Simulation summary

Crystal & Space group & Theory & Atomic volume [Å³ per atom] \\
\hline
IrGe$_{2}$ & Pnnm, orthorhombic & r2SCAN+rVV10 & 17.0 \\